Simulation summary

Formula & Symmetry & Functional & Result \\
\hline
Sc2Pt3Si5 & Cmc21 & r2SCAN & resistivity times mean free path along worst axis 124 ×10⁻¹⁶ Ω m² \\
Ca2Zn4In3Ga & P-4m2 & r2SCAN & resistivity times mean free path along worst axis 15.5 ×10⁻¹⁶ Ω m² \\
UNpGa & P-1 & r2SCAN & resistivity times mean free path along worst axis 32.6 ×10⁻¹⁶ Ω m² \\
Ca2PdP3 & Fmmm & r2SCAN & resistivity times mean free path along worst axis 80.0 ×10⁻¹⁶ Ω m² \\
Sc2MgRuC & P4/mmm & r2SCAN & resistivity times mean free path along worst axis 27.2 ×10⁻¹⁶ Ω m² \\
Sr2LaAu6 & P6/mmm & r2SCAN & resistivity times mean free path along worst axis 28.5 ×10⁻¹⁶ Ω m² \\
Au3Sn2Bi3 & Cmcm & r2SCAN+rVV10 & resistivity times mean free path along worst axis 27.5 ×10⁻¹⁶ Ω m² \\
Cr4Mn2Al3C3 & C2/c & r2SCAN & resistivity times mean free path along worst axis 147 ×10⁻¹⁶ Ω m² \\
Pd3AuSb & C2/c & r2SCAN & resistivity times mean free path along worst axis 22.8 ×10⁻¹⁶ Ω m² \\
Ba8Au5Ge & I-4 & r2SCAN & resistivity times mean free path along worst axis 62.9 ×10⁻¹⁶ Ω m² \\
Sr2IrSi3 & Fmmm & r2SCAN & resistivity times mean free path along worst axis 236 ×10⁻¹⁶ Ω m² \\
Ag4Au3 & C2/m & r2SCAN & resistivity times mean free path along worst axis 13.3 ×10⁻¹⁶ Ω m² \\
CaPt3Al5 & Cmcm & r2SCAN & resistivity times mean free path along worst axis 36.8 ×10⁻¹⁶ Ω m² \\
CrRhAs & P-62m & r2SCAN & resistivity times mean free path along worst axis 63.1 ×10⁻¹⁶ Ω m² \\
Ca2Pd3InGa4 & P-4m2 & r2SCAN & resistivity times mean free path along worst axis 29.3 ×10⁻¹⁶ Ω m² \\
Sr2Pt4Ga3P & P-4m2 & r2SCAN & resistivity times mean free path along worst axis 40.9 ×10⁻¹⁶ Ω m² \\
ScAl2Si & I4/mmm & r2SCAN & resistivity times mean free path along worst axis 14.2 ×10⁻¹⁶ Ω m² \\
Sr4Pd3Ga & Pmm2 & r2SCAN & resistivity times mean free path along worst axis 58.0 ×10⁻¹⁶ Ω m² \\
BaPdSn3 & I4mm & r2SCAN & resistivity times mean free path along worst axis 25.6 ×10⁻¹⁶ Ω m² \\
Er4Ni2InGe4 & C2/m & r2SCAN & resistivity times mean free path along worst axis 43.3 ×10⁻¹⁶ Ω m² \\
RuPt2 & I4/mmm & r2SCAN & resistivity times mean free path along worst axis 9.10 ×10⁻¹⁶ Ω m² \\
Hf2MoGa & P4/mmm & r2SCAN & resistivity times mean free path along worst axis 16.1 ×10⁻¹⁶ Ω m² \\
MnNiP4 & P2/m & r2SCAN & resistivity times mean free path along worst axis 208 ×10⁻¹⁶ Ω m² \\
MgIrO4 & Pnc2 & r2SCAN & resistivity times mean free path along worst axis 363 ×10⁻¹⁶ Ω m² \\
BaNi2Si2 & I4/mmm & r2SCAN & resistivity times mean free path along worst axis 26.6 ×10⁻¹⁶ Ω m² \\
BaZnInGa2 & Imm2 & r2SCAN & resistivity times mean free path along worst axis 23.8 ×10⁻¹⁶ Ω m² \\
V2FeNi9 & P4/mmm & r2SCAN & resistivity times mean free path along worst axis 27.6 ×10⁻¹⁶ Ω m²; spin polarisation of current 23 % \\
La3Ni2Ir7 & R-3m & r2SCAN & resistivity times mean free path along worst axis 17.9 ×10⁻¹⁶ Ω m² \\
ZnAl2 & I4/mmm & r2SCAN & resistivity times mean free path along worst axis 5.91 ×10⁻¹⁶ Ω m² \\
FeZn5 & Cmmm & r2SCAN & resistivity times mean free path along worst axis 55.9 ×10⁻¹⁶ Ω m² \\
Sc4GeC2Sb & P-6m2 & r2SCAN & resistivity times mean free path along worst axis 181 ×10⁻¹⁶ Ω m² \\
Zn4TlP3 & R-3m & r2SCAN & resistivity times mean free path along worst axis 225 ×10⁻¹⁶ Ω m² \\